Zr2SSe3 in Pmn21 by PET-OMAD-S+D3(BJ) (machine-learned potential) => bulk modulus B 42 GPa
strontium cadmium oxide Sr2CdO3 in Immm, orthorhombic by MACE-MPA-0 (machine-learned potential) => bulk modulus B 92 GPa
intermetallic Cr3MoFe2 in Amm2, orthorhombic by MACE-MPA-0 (machine-learned potential) => bulk modulus B 192 GPa
intermetallic GdYPd6In in P3m1, trigonal by MACE-MPA-0 (machine-learned potential) => bulk modulus B 99 GPa
intermetallic Cu2Pt3Ag4 in Imm2, orthorhombic by EAM (force field) => bulk modulus B 158 GPa
Sc2GeS in R-3m, rhombohedral by PET-OMat-S (machine-learned potential) => bulk modulus B 78 GPa
Al3Co4SiGe4 in I-42m, tetragonal by PET-OMat-S (machine-learned potential) => bulk modulus B 124 GPa
intermetallic Be6NiZn in R-3m, rhombohedral by PET-OMat-S (machine-learned potential) => bulk modulus B 130 GPa
intermetallic Sr2MgZnBi4 in I-4m2, tetragonal by PBEsol => bulk modulus B 36 GPa
Ga2Zn3MgP2N8 in P1, triclinic by r²SCAN => bulk modulus B 191 GPa
Hf2SSe3 in P2_1/m, monoclinic by rVV10 => bulk modulus B 36 GPa
Bi2PbTe2Se2 in P2/m, monoclinic by GFN1-xTB (tight binding) => bulk modulus B 56 GPa